AlB₂N₂P (#44) / MS-PBEl / volume 9.1 Å³/atom
Mg₆Ba₂Si₂Ge (#8) / r²SCAN / volume 26.0 Å³/atom
Cd5S4Se (R3m), +0.5% biaxial strain in the (0001) plane / r²SCAN / volume 26.3 Å³/atom
Al₄CuGdGe₂ (#166) / PBEsol / volume 18.6 Å³/atom
W₄Nb₂TaNi (#12), biaxial ε∥ = -2%, (001) plane / PBEsol / volume 15.4 Å³/atom
GaB₄N₂P₃ (#160) / rev-vdW-DF2 / volume 10.9 Å³/atom
CoAuO₂ (#194), uniaxially strained by -1.5% along [0001] / PBEsol / volume 10.7 Å³/atom
thortveitite-type Sc2Ge2O7 (C2/m), at 9 GPa / BEEF-vdW / volume 12.2 Å³/atom
C₁₃H₆F₄O₄Se (#19) / HSE06+D3(BJ) / volume 11.3 Å³/atom
ScAuAl (P-62c), -0.8% biaxial strain in the (10-10) plane / r²SCAN / volume 18.3 Å³/atom
TaCrMg₂N₄ (#10) / PBEsol / volume 9.8 Å³/atom
Cr₂VAl₂N₅ (#160) / PBEsol (remark: doubtful) / volume 8.5 Å³/atom